bare Al(110) following bromine adsorption, 8.9 × 10¹⁴ cm⁻² Br added, reaction Br(g) → Br(surface), 0.90 nm² cell by rev-vdW-DF2//r2SCAN+rVV10 (remark: r2SCAN+rVV10 missed its lab check; a rebuilt layer, which a real surface needn't reach) => avg. reaction energy, zero to current coverage -3.14 eV